{"compound": "hydroxylated anatase TiO2(001) (4.7 terminal OH nm⁻²)", "system": "reaction O-Ti(OtBu)3* + H2O → O-Ti(OH)(OtBu)2* + tBuOH (co-reactant's ligand exchange; following O-H* + Ti(OtBu)4 → O-Ti(OtBu)3* + tBuOH; the grafted Ti is bonded to one O and one OH of the surface), surface cell area 1.28 nm²", "method": "ωB97M-V//r2SCAN+rVV10", "remark": "r2SCAN+rVV10 missed its lab check on barriers; the path ends above the lowest product, and the step's own rise may be far lower", "overall barrier (largest rise from any state to a later one, desorption included) [eV]": 1.07}
{"compound": "out-diffusion of phosphorus at the (111) face of rhodium", "system": "θ = 1.8 P atoms nm⁻², segregation from the preferred site 2.15–4.3 Å deep to the preferred surface site", "method": "rev-vdW-DF2", "remark": "not checked against measurements; the saddle leads to a state with a displaced host atom", "overall barrier (without zero-point energy) [eV]": 0.80, "zero-point correction to the barrier [eV]": -0.04, "rate prefactor (300 °C) [s⁻¹]": 1e+13}
{"compound": "ScF3(100) surface at a six-coordinate site", "system": "ligand transfer F* + AlCl(CH3)2 → CH3* + AlFCl(CH3), which hands CH3 to a top Sc atom (originally bonded to 6 F), surface unit cell of 1.62 nm²", "method": "r2SCAN+rVV10", "remark": "this method missed its lab check on barriers; a higher saddle may lie on the way; a more strongly bound state lies off this path", "overall barrier (largest rise from any state to a later one, desorption included) [eV]": 3.09}
{"compound": "inward migration of Cl at the Si-terminated t-WSi2(112) surface", "system": "areal density 1.2 Cl nm⁻², inward hop from the lowest-energy on-surface site to the lowest-energy site between 2.15 and 4.3 Å deep", "method": "rev-vdW-DF2", "remark": "not checked against measurements; the saddle leads to a state with a displaced host atom", "overall barrier (without zero-point energy) [eV]": 9.56}
{"compound": "CdF2(111) facet", "system": "ligand transfer F* + SiHCl(CH3)2 → Cl* + SiHF(CH3)2, which hands Cl to a top Cd atom (originally bonded to 7 F), surface unit cell of 1.50 nm²", "method": "ωB97M-V//r2SCAN+rVV10", "remark": "r2SCAN+rVV10 missed its lab check on barriers; a more strongly bound state lies off this path", "overall barrier (largest rise from any state to a later one, desorption included) [eV]": 0.44}
{"compound": "Ru(10-10) bearing 1.1 terrace Cl per nm²", "system": "etch step *RuCl + *Cl → RuCl2(g) (the Ru is an adatom, and takes Cl from the terrace), surface unit cell of 0.92 nm²", "method": "rev-vdW-DF2//r2SCAN+rVV10", "remark": "not checked against measurements; its electronic state is in doubt; r2SCAN+rVV10's magnetism here may be an artefact; the open-shell product is less sure; the saddle may be that of another motion", "overall barrier (largest rise from any state to a later one, desorption included) [eV]": 6.36}
{"compound": "bare a-Al2O3", "system": "etch step *OH + *OH → *O + H2O(g) (H2O forming from OH and a neighbouring OH; once the site has reacted with 2 HCl), pre-reaction O–H 0.97 Å, O–Al 1.85/1.88/2.40 Å at the reacting O, 0.97 Å bond cleaved, 1.11 nm² in-plane cell", "method": "HSE06-D3(BJ)//r2SCAN+rVV10", "remark": "not checked against measurements; a higher saddle may lie on the way; includes a rearrangement after desorption; one patch of a glass that a learned potential made; the initial surface may have a lower form", "overall barrier (largest rise from any state to a later one, desorption included) [eV]": 1.91}
{"compound": "hydrogen ingress at the (110) face of molybdenum", "system": "most weakly bound H adatom at a coverage of 10.7 atoms/nm² (6 per cell), the rest remaining adsorbed, from its most stable surface site to its most stable subsurface site within 2.15 Å of the surface", "method": "rev-vdW-DF2", "remark": "not checked against measurements; the saddle leads to a state with another adatom moved", "overall barrier (without zero-point energy) [eV]": 1.08}
{"compound": "α-cristobalite SiO2(101) with 4.9 single silanols per nm²", "system": "reaction O-In(acac)2* + H2O → O-In(OH)(acac)* + Hacac (co-reactant's ligand exchange; following O-H* + In(acac)3 → O-In(acac)2* + Hacac; the grafted In is bonded to one O and one OH of the surface), 1.63 nm² cell", "method": "rev-vdW-DF2//r2SCAN+rVV10", "remark": "r2SCAN+rVV10 missed its lab check on barriers; a higher saddle may lie on the way; a lower path may exist; the path ends above the lowest product, and the step's own rise may be far lower", "overall barrier (largest rise from any state to a later one, desorption included) [eV]": 2.11}
{"compound": "bare GaP(110)", "system": "etch step *Ga + *PH2 + HBr(g) → *Ga-Br + PH3(g) (HBr turning PH2 into PH3; once the site has reacted with 2 HBr), 1.25 nm² cell", "method": "RPBE//r2SCAN+rVV10", "remark": "not checked against measurements; a better way to the gas may need less; a higher saddle may lie on the way; the saddle covers only a later part of the step", "overall barrier (largest rise from any state to a later one, desorption included) [eV]": 0.81}
{"compound": "inward H diffusion step at the TiSi(210) surface terminated by Si and Ti", "system": "axes b < c < a, the most weakly bound atom of an adsorbed layer of 10.3 H atoms/nm² (10 per cell), with the others left on the surface, from its most stable site up to 2.15 Å deep to that 2.15 to 4.3 Å deep", "method": "r2SCAN+rVV10 on rescaled rev-vdW-DF2 geometries", "remark": "not checked against measurements; the saddle leads to a state with another adatom moved", "overall barrier (without zero-point energy) [eV]": 0.91}
{"compound": "Si(100)-(2×1):H, one H per surface dimer atom", "system": "reaction Si-H* + Co(iPr-amd)2 → Si-Co(iPr-amd)* + HiPr-amd (ligand exchange on a hydrogen-ended surface; iPr-amd = N,N'-diisopropylacetamidinato), surface cell area 1.18 nm²", "method": "RPBE//r2SCAN+rVV10", "remark": "not checked against measurements", "overall barrier (largest rise from any state to a later one, desorption included) [eV]": 2.86}
{"compound": "adsorbate-free GaN(10-10)", "system": "etch step *NH2 + *NH → *N + NH3(g) (NH3 forming from NH2 and a neighbouring NH; once the site has reacted with 3 HBr), 0.99 nm² supercell", "method": "r2SCAN+rVV10", "remark": "not checked against measurements; a better way to the gas may need less; a higher saddle may lie on the way; includes a rearrangement after desorption; the initial surface may have a lower form", "overall barrier (largest rise from any state to a later one, desorption included) [eV]": 3.98}
{"compound": "5-fold site on the GaF3(01-12) surface", "system": "ligand transfer F* + SiHCl(CH3)2 → H* + SiFCl(CH3)2, which hands H to a top Ga atom (originally bonded to 5 F), surface unit cell of 2.01 nm²", "method": "HSE06-D3(BJ)//r2SCAN+rVV10", "remark": "r2SCAN+rVV10 missed its lab check on barriers; a lower path may exist; a more strongly bound state lies off this path", "overall barrier (largest rise from any state to a later one, desorption included) [eV]": 1.02}
{"compound": "hydroxylated monoclinic HfO2(-111), with 2.3 terminal OH and 2.3 bridging OH per nm²", "system": "reaction O-H* + BBr3 → O-BBr2* + HBr (first ligand exchange), 1.31 nm² cell", "method": "HSE06-D3(BJ)//r2SCAN+rVV10", "remark": "r2SCAN+rVV10 missed its lab check on barriers; a higher saddle may lie on the way; a lower path may exist; the path ends above the lowest product, and the step's own rise may be far lower; the products lie above the transition state; the saddle covers only a later part of the step", "overall barrier (largest rise from any state to a later one, desorption included) [eV]": 1.79}
{"compound": "fluorine-terminated m-ZrO2(-111) with a F surface density of 18.0 nm⁻²", "system": "ligand transfer F* + TiCl4 → Cl* + TiFCl3, which hands Cl to a top Zr atom (originally bonded to 5 F and 3 O; already with 1 Cl in place of as many F), surface unit cell of 1.33 nm²", "method": "r2SCAN+rVV10", "remark": "this method missed its lab check on barriers; a more strongly bound state lies off this path; the ligand ends on another atom; the saddle may be that of another motion; the starting surface has a lower form; the surface is metastable, as it has a lower form", "overall barrier (largest rise from any state to a later one, desorption included) [eV]": 0.60}
{"compound": "inward diffusion of O at the Si-terminated C49-TiSi2(021) surface", "system": "axes a < c < b, 1.2 O atoms/nm², from its most stable site on the surface to that up to 2.37 Å deep", "method": "r2SCAN+rVV10 on rescaled rev-vdW-DF2 geometries", "remark": "not checked against measurements; the real surface would probably be partly covered by its own adatoms; the saddle leads to a state with a displaced host atom", "overall barrier (without zero-point energy) [eV]": 2.67}
{"compound": "oxygen ingress at the (111) face of platinum", "system": "most weakly bound O adatom at a coverage of 10.6 atoms/nm² (5 per cell), the rest remaining adsorbed, from its most stable surface site to its most stable subsurface site within 2.15 Å of the surface", "method": "RPBE on rescaled rev-vdW-DF2 geometries", "remark": "not checked against measurements; the layer reconstructs the surface, and other reconstructions may be lower", "overall barrier (without zero-point energy) [eV]": 1.79}
{"compound": "amorphous InGaZnO4 surface with an OH density of 6.9 nm⁻²", "system": "etch step *Zn + *OH + HF(g) + NH3(g) → *Zn-F + H2O(g) + NH3(g) (HF turning OH into H2O, with NH3 as the proton's relay, with its F going to Zn), surface unit cell of 1.16 nm²", "method": "r2SCAN+rVV10", "remark": "not checked against measurements; a better way to the gas may need less; a higher saddle may lie on the way; one patch of a glass that a learned potential made; the saddle covers only a later part of the step; the surface is metastable, as it has a lower form", "overall barrier (largest rise from any state to a later one, desorption included) [eV]": 2.10}
{"compound": "outward diffusion of S at the Al/Rh-terminated RhAl(110) surface", "system": "1.3 S atoms/nm², from its most stable site 2.15 to 4.3 Å deep to that on the surface", "method": "RPBE on rescaled rev-vdW-DF2 geometries", "remark": "not checked against measurements; metastable, as a structure with a displaced host atom lies lower; the saddle leads to a state with a displaced host atom", "overall barrier (without zero-point energy) [eV]": 0.12}
{"compound": "outward diffusion of H at the Ni/Si-terminated NiSi(010) surface", "system": "axes b < a < c, the most weakly bound atom of an adsorbed layer of 10.4 H atoms/nm² (6 per cell), with the others left on the surface, from its most stable site up to 2.15 Å deep to that on the surface", "method": "RPBE on rescaled rev-vdW-DF2 geometries", "remark": "not checked against measurements", "overall barrier (without zero-point energy) [eV]": 0.20}
{"compound": "β-ZrF4(100) carrying one extra ZrF4 formula unit", "system": "ligand transfer F* + AlCl(CH3)2 → Cl* + AlF(CH3)2, which hands Cl to the added Zr atom (originally bonded to 6 F; already with 1 Cl in place of as many F), surface unit cell of 1.54 nm²", "method": "ωB97M-V//r2SCAN+rVV10", "remark": "r2SCAN+rVV10 missed its lab check on barriers; a lower path may exist; a more strongly bound state lies off this path", "overall barrier (largest rise from any state to a later one, desorption included) [eV]": 1.88}
{"compound": "hydroxylated wurtzite ZnO(10-10), with 3.0 terminal OH, 3.0 bridging OH and 3.0 H2O per nm²", "system": "etch step *Zn + *OH + HI(g) → *Zn-I + H2O(g) (HI turning OH into H2O), 1.34 nm² supercell", "method": "RPBE//r2SCAN+rVV10", "remark": "not checked against measurements; no saddle was found; the barrier from the intact adsorbed state is unknown", "overall barrier (largest rise from any state to a later one, desorption included) [eV]": 0.00}
{"compound": "outward hopping of C at the Al termination of Al3Ta(110)", "system": "1.4 C/nm², subsurface (≤ 2.15 Å deep) → surface, most stable site of each", "method": "RPBE on rescaled rev-vdW-DF2 geometries", "remark": "not checked against measurements", "overall barrier (without zero-point energy) [eV]": 1.83}